We ran hybrid DFT (HSE06) on Ru_i diffusion in diamond-cubic Si (net charge 0, unpaired electrons: 2) (remark: By the program's test, r2SCAN's top is a crossing of two electronic states, and not a smooth saddle) and found that its migration energy for three-dimensional diffusion is 1.11 eV.
We ran hybrid DFT (HSE06) on Co_i diffusion in rutile O2Sn (P42/mnm) (doubly positive, unpaired electrons: 3) and found that its migration energy barrier along the [0 0 1] direction is 0.23 eV.
We ran hybrid DFT (HSE06) on diffusion of the F_O-V_O complex in monoclinic O2Zr (triply positive) (remark: The guest and the vacancy have formal charges of one sign, so they may repel, and be kept together only by the definition; this method missed its lab check) and found that its activation energy for migration in the (1 0 0) plane is 1.33 eV.
When Si_i diffusion in polar orthorhombic HfO2 (net charge 0) is calculated with hybrid DFT (HSE06) (remark: this method missed its lab check), the diffusion barrier along [0 0 1] is 1.39 eV.
When diffusion of the Zr_Ge-V_Ge complex in rutile GeO2 (P42/mnm) (net charge -4) is calculated with hybrid DFT (HSE06), the migration energy barrier along the [1 1 0] direction is 3.21 eV and the highest saddle-point energy for solute jumps is 3.09 eV.
We ran DFT (r2SCAN) on interstitial vanadium diffusion in β-Ga2O3 (triply positive, unpaired electrons: 2) (remark: In r2SCAN a form with the displaced host atom further from the guest, or the host further rearranged, lies up to 0.2 eV below the lowest compact form; this method missed its lab check) and found that its diffusion barrier along [0 0 1] is 0.72 eV.
We ran hybrid DFT (HSE06) on Si migration by the vacancy mechanism in TiO2 (anatase, on Ti's site, paired with a vacancy of Ti, charge -4) (remark: this method missed its lab check) and found that its diffusion barrier along [1 0 0] is 2.38 eV.
When C_i diffusion in wurtzite AlN (doubly positive) is calculated with hybrid DFT (HSE06) (remark: this method missed its lab check), the activation energy for migration in the (0 0 1) plane is 1.39 eV.
When In_i diffusion in fluorite-type CaF2 (Fm-3m) (triply positive) is calculated with hybrid DFT (HSE06) (remark: r2SCAN's barrier changed by -0.52 eV from the smaller supercell to the larger, so it may not be converged in the cell's size; In r2SCAN a form with the displaced host atom further from the guest, or the host further rearranged, lies up to 0.4 eV below the lowest compact form; The lowest form's or the saddle's largest moves, in the smaller cell and then in HSE06, add up to over 0.8 Å, so HSE06's value is less sure), the migration barrier in all three dimensions is 2.17 eV.
We ran RPA+ on r2SCAN's orbitals on Ag migration by the interstitial mechanism in AlAs (zinc-blende, charge +1) and found that its migration energy for three-dimensional diffusion is 0.30 eV.
When interstitial vanadium diffusion in hexagonal BN (doubly positive, unpaired electrons: 3) is calculated with RPA+ on HSE06's orbitals (remark: this method missed its lab check), the activation energy for migration in the (0 0 1) plane is 1.43 eV.
When diffusion of the B_Si-V_Si complex in 4H-CSi (doubly negative, unpaired electrons: 3) is calculated with DFT (r2SCAN) (remark: this method missed its lab check), the activation energy for migration in the (0 0 1) plane is 3.39 eV.
When S_i diffusion in rock salt MgO (net charge 0) is calculated with hybrid DFT (HSE06) (remark: In earlier runs, with structures that HSE06 relaxed itself, its barrier was 1.36 eV, so r2SCAN's may not suit this or the later methods; this method missed its lab check), the migration energy for three-dimensional diffusion is 1.10 eV.
We ran hybrid DFT (HSE06) on Be migration by the interstitial mechanism in HfSiO4 (I41/amd) (zircon-type, charge +2) and found that its migration energy barrier along the [0 0 1] direction is 0.37 eV.
We ran hybrid DFT (HSE06) on Hf_i diffusion in wurtzite GaN (doubly positive) (remark: In r2SCAN a form with the displaced host atom further from the guest, or the host further rearranged, lies up to 0.1 eV below the lowest compact form; this method missed its lab check) and found that its activation energy for migration in the (0 0 1) plane is 1.96 eV.
We ran DFT (r2SCAN) on Cr migration by the interstitial mechanism in GaSb (zinc-blende, charge +1, unpaired electrons: 5) and found that its migration energy for three-dimensional diffusion is 0.38 eV.
When V migration by the interstitial mechanism in Al2O3 (C2/m) (θ-phase, charge +2, unpaired electrons: 3) is calculated with DFT (r2SCAN) (remark: r2SCAN's barrier changed by +0.36 eV from the smaller supercell to the larger, so it may not be converged in the cell's size; By the program's test, r2SCAN's top is a crossing of two electronic states, and not a smooth saddle), the migration energy barrier along the [0 1 0] direction is 0.77 eV, the upper limit on E_mig for (2 0 -1) in-plane diffusion is 1.52 eV and the upper limit of the migration energy for three-dimensional diffusion is 1.68 eV.